Calculated properties

Q: What does ωB97X-D3(BJ) give for the product complex of the gas-phase reaction Al(CH3CH(CH3)O)(CH3)2 + HOSiH2OSiH2OH → Al(OSiH2OSiH2OH)(CH3)2 + CH3CH(CH3)OH (singlet; path: proton relay through the neighboring OH; second reactant: a molecular model of a pair of neighbouring silanols; surface modeled: silica)?
A: The distance between the Al and O atoms whose bond is broken in the reaction is 1.94 Å, the MBO of the Al–O bond that breaks in the reaction is 0.54, the H-O distance (shorter bond that the reaction breaks) is 1.75 Å, the H-O Mayer bond order (shorter bond that the reaction breaks) is 0.10, the H-O distance (longer bond that the reaction breaks) is 3.85 Å and the H-O Mayer bond order (longer bond that the reaction breaks) is 0.00.

Q: What does ωB97X-D3(BJ) give for the gas-phase reaction Al(CH3)3 + HOSiH2OSiH2OH → Al(OSiH2OSiH2OH)(CH3)2 + CH4 (second reactant: a molecular model of a pair of neighbouring silanols; surface modeled: silica) (remark: the new group bends back onto the metal, which a surface may not allow)?
A: The length of the newly formed Al–O bond in the first product is 1.75 Å, the MBO(Al–O) for the new bond in the first product is 0.94, the length of the newly formed H–O bond in the first product is 0.97 Å, the MBO(H–O) for the new bond in the first product is 0.90 and the Hirshfeld charge of Al in the first product is 0.52 e.

Task: estimate the ωB97X-D3(BJ) result for the gas-phase reaction Al(CH3CH(CH3)O)(CH3)2 + Si(OCH3)(OSiH3)3 → Al(OSi(OSiH3)3)(CH3)2 + CH3CH(CH3)OCH3 (second reactant: a molecular model of a methoxy group; surface modeled: silica) (remark: the new group bends back onto the metal, which a surface may not allow).
Answer: length of the newly formed Al–O bond in the first product 1.73 Å, MBO(Al–O) for the new bond in the first product 1.01 and Hirshfeld charge of Al in the first product 0.56 e

Task: estimate the ωB97X-D3(BJ) result for the gas-phase reaction Al(CH3CH(CH3)O)(CH3)2 + cyclo[OSiH2OSiH2OSiH2OSiH2] → Al(OSiH2OSiH2OSiH2OSiH2OCH(CH3)2)(CH3)2 (second reactant: a molecular model of a siloxane ring of four Si; surface modeled: silica) (remark: the new group bends back onto the metal, which a surface may not allow; the bond is only partly broken in the product).
Answer: separation in the product of the aluminum and oxygen atoms whose bond was cleaved 1.95 Å, Mayer bond index for the cleaved Al-O bond in the product 0.45, product Al-O bond length (bond formed by the reaction) 1.77 Å, Mayer's bond order for the new aluminum-oxygen bond in the reaction product 0.83, product Si-O bond length (bond formed by the reaction) 1.70 Å and Mayer's bond order for the new silicon-oxygen bond in the reaction product 0.90

Task: estimate the ωB97X-D3(BJ) result for an intermediate of the gas-phase ligand exchange Al(CH3CH(CH3)O)(CH3)2 + Zn(C2H5)2 → Al(C2H5)(CH3)2 + Zn(CH3CH(CH3)O)(C2H5) (singlet, with both the old and the new bonds).
Answer: distance between the Al and O atoms whose bond is broken in the reaction 1.82 Å, MBO of the Al–O bond that breaks in the reaction 0.57, distance between the Zn and C atoms whose bond is broken in the reaction 2.18 Å, MBO of the Zn–C bond that breaks in the reaction 0.50, r(Al–C) for the bond made in the reaction 2.14 Å and Mayer bond order of the Al–C bond formed in the reaction 0.57

Q: What does ωB97X-D3(BJ) give for the gas-phase reaction Al(CH3CH(CH3)O)(CH3)2 + Si(OH)(NH2)3 → Al(OSi(NH2)3)(CH3)2 + CH3CH(CH3)OH (second reactant: a molecular model of a silanol on nitride; surface modeled: silicon nitride) (remark: the new group bends back onto the metal, which a surface may not allow)?
A: The length of the newly formed Al–O bond in the first product is 1.80 Å, the MBO(Al–O) for the new bond in the first product is 0.84 and the Hirshfeld charge of Al in the first product is 0.50 e.

Q: What does B3LYP-D4/C-PCM give for the third transition state in the aqueous cleavage of the Al-O bond of Al(OH)2(H2O)-OSi(OH)3 (a cluster model of a silicate of Al) by HF2⁻ with NH4⁺ (3 further explicit waters, etchant at 1 mol/L, its parts already together, a path on which the metal first binds the new group; at this point: H transfer)?
A: The Al–O distance to the leaving group is 1.962 Å and the magnitude of the imaginary vibrational frequency is 476 cm^-1.

Q: What does ωB97X-D3(BJ) give for gaseous Al(acac)2⁺ (singlet, cation of: bis(acetylacetonato)aluminium)?
A: The distance from central Al to ligand O is 1.759 Å, the minimum bond angle θ(O–Al–O) is 100 deg and the ∠(O–Al–O)_max is 114 deg.